Computed values

Crystal	Symmetry	Case	Method	Remark	Substitutional energy [eV]
stannite-type Cu2CdSnSe4	-	vanadium on the Cu site, 1 in 8	PET-OMat-S+D3(BJ) (machine-learned potential)	-	0.7
MnAl	Pm-3m	Mg on the Mn site (MgMn), 1 in 16	PET-OMat-S (machine-learned potential)	-	1.5
MgZnSe2	I-42d	Ag substituting for Mg, 1 in 8	GGA-PBEsol	-	3.0
ZrInSeS	R3m	W substituting for Zr, 1 in 7	r²SCAN	doubtful: it includes the strain energy of another functional's geometry	3.6
SnGe8Si3	P1	Al on the Ge site (AlGe) (site 6 of 8), 1 in 16	GGA-PBEsol	-	0.5
Zr2TiSnS8	P2/m	N on the S site (NS) (site 2 of 4), 1 in 16	HSE06+D3(BJ)	doubtful: it includes the strain energy of another functional's geometry	2.3
CaInB2O6	R-3	Zn substituting for In, 1 in 4	MACE-MPA-0 (machine-learned potential)	-	2.5
Ag5Al7	Pm	Cd on the Ag site (CdAg) (site 1 of 4), 1 in 10	SevenNet-l3i5 (machine-learned potential)	-	0.3
Hf5Si3	P6_3/mcm	Sb on the Hf site (SbHf) (15-fold site), 1 in 20	HSE	-	3.2
CaPd3Si2	Imm2	Ta on the Ca site (TaCa) (site 2 of 2), 1 in 6	r²SCAN	-	3.6
chalcopyrite CuGaSe2	-	Nb on the Ga site (NbGa), 1 in 10	GGA-PBEsol	-	1.4
Nb14WPt	Cmmm	vanadium on the Nb site (site 3 of 6), 1 in 28	PET-MAD-S 1.6 (machine-learned potential)	-	0.2
Ti2GeO6	P42/mnm	Hf substituting for Ti, 1 in 8	PET-OMat-S (machine-learned potential)	-	-1.3
ZrTiFe2Ir2Al2	P-4m2	Zn on the Fe site (ZnFe), 1 in 8	r²SCAN	-	0.2
Nb2GaC MAX phase	P63/mmc	N substituting for C, 1 in 8	r2SCAN-L	doubtful: it includes the strain energy of another functional's geometry	-0.7
VMoPtNi	Pmmm	Fe substituting for V, 1 in 8	SevenNet-l3i5 (machine-learned potential)	-	0.4